In3Al2N2P3 in R3m, No. 160 was studied in TM, where its heat of formation equals -0.21 eV per atom. Within r²SCAN, SrCaSSe in R3m (remark: without LO-TO splitting) is found to have a maximum zone-center phonon frequency (no LO-TO splitting) of 235 cm⁻¹. calcium metavanadate in C2/m, No. 12 (+1% uniaxial strain along [001]) was studied in HSE06, where its computed minimum direct band gap equals 4.536 eV. Within PBEsol, Cu2InSnSb2 in R3m (on the lattice of Au2InSnSb2) (remark: without LO-TO splitting) is found to have a maximum zone-center phonon frequency (no LO-TO splitting) of 106 cm⁻¹.